DFT results

Sc2Se3 (C2/m); r²SCAN (remark: without LO-TO splitting); top zone-centre optical mode: 301 cm-1
ordered Cs0.25Rb0.5K0.25H (#123), biaxial ε∥ = -1.5%, (001) plane; GGA-PBEsol (remark: without LO-TO splitting); top zone-centre optical mode: 669 cm-1
Ni2LiIO6 (#146); SevenNet-0 (machine-learned potential) (remark: without LO-TO splitting); top zone-centre optical mode: 625 cm-1
NdCsO2 (#166); r²SCAN (remark: without LO-TO splitting); top zone-centre optical mode: 432 cm-1
CsNS3 (#160); PET-MAD-S 1.6 (machine-learned potential) (remark: without LO-TO splitting); top zone-centre optical mode: 844 cm-1
Hf2SiC (#194), in the Hf2SiN lattice; GGA-PBEsol (remark: without LO-TO splitting); top zone-centre optical mode: 627 cm-1
SrBa2NSb (#123), in the Ba2SrNBi lattice; LDA (remark: without LO-TO splitting); top zone-centre optical mode: 152 cm-1
In2CuAsSe2 (#119), biaxial ε∥ = -3%, (001) plane; r²SCAN (remark: without LO-TO splitting); top zone-centre optical mode: 233 cm-1
ordered Mg0.5Cd0.5Se0.5S0.5 (#25), biaxial ε∥ = -2.25%, (001) plane; r²SCAN (remark: without LO-TO splitting); top zone-centre optical mode: 281 cm-1
CuAl (Pm-3m); PET-OMat-S (machine-learned potential) (remark: without LO-TO splitting); top zone-centre optical mode: 247 cm-1
Sb4Se3 (#62), at 1.5 GPa; rVV10 (remark: without LO-TO splitting); top zone-centre optical mode: 190 cm-1
GeSnS2Te2 (P3m1), on the lattice of TiSnS2Te2; r²SCAN+D3(BJ) (remark: without LO-TO splitting); top zone-centre optical mode: 338 cm-1
Sn2PbSe3 (#164); PET-OMAD-S (machine-learned potential) (remark: without LO-TO splitting); top zone-centre optical mode: 149 cm-1
AgAu2TeSe3I (Cm); PET-OMAD-S (machine-learned potential) (remark: without LO-TO splitting); top zone-centre optical mode: 216 cm-1
In5GaP4Sb2 (P3m1); r²SCAN (remark: without LO-TO splitting); top zone-centre optical mode: 345 cm-1
Au2CsPSe4 (#23), at 1.5 GPa; PET-OMat-S (machine-learned potential) (remark: without LO-TO splitting); top zone-centre optical mode: 408 cm-1